{"compound": "trigonal ordered Mg0.5Zn0.5O(11-20) surface", "space_group": "#156", "system": "film 4.9 angstroms in thickness", "method": "PBEsol", "surface energy [J/m²]": 1.26}
{"compound": "monoclinic Mg2Ge2AsP3", "space_group": "#5", "method": "LAK", "remark": "doubtful: it includes the strain energy of another functional's geometry", "formation energy [eV per atom]": -0.39}
{"compound": "Hf2TiWSi8", "space_group": "C222", "method": "PBE", "cell volume per atom [Å³ per atom]": 15.0}
{"compound": "WAsBr", "system": "P substituting for As in a sheet, under +2% of biaxial strain in its plane, 1 in 12", "method": "HSE06", "remark": "doubtful", "ionization energy [eV]": 6.24}
{"compound": "Na3SbO3", "space_group": "I-43m", "system": "neutral Na vacancy, 28-atom cell, from the pure elements", "method": "RPBE", "remark": "doubtful: it includes the strain energy of another functional's geometry", "E_form [eV]": 2.82}
{"compound": "tungsten disulfide", "system": "neutral sulfur vacancy defect (Vac_{S}) in a sheet, 36-atom supercell", "method": "PBEsol", "thickness excluding van der Waals radii [angstrom]": 3.252, "mean outward displacement of first-shell atoms from the defect site [angstrom]": -0.020, "largest displacement magnitude among host-lattice atoms [angstrom]": 0.091}
{"compound": "trigonal GaIn2PAs2", "space_group": "#156", "system": "substitutional magnesium on the indium site (Mg_{In}) (next to 3 As and 1 P), on 1 of 8 sublattice sites", "method": "PET-OMat-S (machine-learned potential)", "energy of substitution [eV]": -0.12}
{"compound": "FeNi", "system": "(110)-cut slab, ~9 Å thick ({100} of the parent cubic lattice), outermost Fe replaced by Cu", "method": "optB86b-vdW", "net magnetization [μB per atom]": 1.13}
{"compound": "molybdenum phosphide", "system": "(11-20)-cut slab, thickness ≈ 10 Å, C substituted for the outermost P", "method": "PBEsol", "work function Φ [eV]": 4.16}
{"compound": "ordered AlTe0.5Se0.5", "system": "substitutional antimony on the selenium site (Sb_{Se}) in a sheet, on 1 of 9 sublattice sites", "method": "HSE06@PBE", "remark": "doubtful", "E_vac − E_CBM [eV]": 4.73}
{"compound": "Na3Bi", "space_group": "Fm-3m", "system": "(110) surface, 13.4 Å film", "method": "LDA", "work function Φ [eV]": 3.16}
{"compound": "tetragonal MnLaSi(100) surface", "space_group": "#129", "system": "film 10.0 angstroms in thickness", "method": "PBEsol", "surface energy [J/m²]": 1.41}